Ca5Au4Mg in P4/mmm (+1.2% uniaxial strain along [001]) was studied in r2SCAN, where its mean transverse strain ε_trans equals -0.384 %.
Within PBEsol, Ca6Sc2O in #225 is found to have an average volume per atom of 29.8 Å3/atom.
Within PBEsol, RuNiAl2 in #123 is found to have an average DOS within approximately ±0.2 eV of the Fermi level of 0.255 states/eV per atom and a Fermi-surface average of v_F of 5.862 10⁵ m/s.
HfZr2In in #123 was studied in PET-OMat-S (machine-learned potential), where its Hill-averaged shear modulus G_H equals 50.27 GPa, its polycrystalline Young's modulus (Hill) equals 127.7 GPa, its elastic constant C11 equals 139.9 GPa, its elastic constant C12 equals 69.77 GPa, its elastic constant C13 equals 69.26 GPa and its elastic constant C33 equals 137.8 GPa.
Within LDA, BrI in #216 (remark: doubtful: it includes the strain energy of another functional's geometry) is found to have an E_f of 0.17 eV per atom. As measured, BrI (Cmc21) has a formation enthalpy of -0.0542 eV/atom (298 K).
Y3TiCo8 in R3m was studied in r2SCAN (remark: doubtful), where its average volume per atom equals 14.7 Å3/atom.
Pb2Sn2HgS5 in Cm (+1.5% biaxial strain in the (001) plane, other dimensions held) was studied in PET-OMat-S (machine-learned potential), where its energy relative to the unstrained structure equals 2.591 meV atom⁻¹ and its average in-plane stress (σ_xx + σ_yy)/2 (tensile > 0) equals 1.004 GPa.
Within PBEsol, Ta5VSi4 in #83 is found to have an average DOS within approximately ±0.2 eV of the Fermi level of 0.662 states/eV per atom.
Rb2NaNbO4 in #121 was studied in SevenNet-0+D3(BJ) (machine-learned potential) (remark: without LO-TO splitting), where its highest optical phonon frequency at Γ equals 790 1/cm.
In4NP2As in Pm was studied in PBEsol, where its E_f equals -0.06 eV per atom.
C16H4F6P2Se2 in #2 (at 3 GPa) was studied in r²SCAN+D3(BJ) (remark: doubtful: the cell isn't fully relaxed), where its CBM effective mass equals 2.69 mₑ.
Within r2SCAN, Ru3Sn4 in R-3m is found to have an average DOS within approximately ±0.2 eV of the Fermi level of 0.552 states/eV per atom, a Hill-averaged shear modulus G_H of 51.41 GPa, a polycrystalline Young's modulus (Hill) of 138.6 GPa, an elastic constant C11 of 224.8 GPa, an elastic constant C12 of 109.8 GPa and an elastic constant C13 of 116.5 GPa.
C14H8N2 in #4 (at 3 GPa) was studied in r²SCAN+D3(BJ) (remark: doubtful: this method may have relaxed the cell to another structure than the given one; without LO-TO splitting), where its highest optical phonon frequency at Γ equals 3271 1/cm.
SnBiSe3 in #148 was studied in r²SCAN+D3(BJ), where its computed electronic band gap equals 0.28 eV.
Within PET-MAD-S 1.6 (machine-learned potential), NiTl2F6 in #164 is found to have an average volume per atom of 14.9 Å3/atom.
Within r2SCAN, LaZnSi2 in P21/m (+0.75% uniaxial strain along [100]) is found to have an average volume per atom of 20.1 Å3/atom.